Computed values

crystal; method; transition-state energy relative to the separately adsorbed reactants [eV]
CH3C(C)CHC + O → CH2C(C)CHC + OH reaction with all species adsorbed on Ru(0001); RPBE//rev-vdW-DF2; 1.58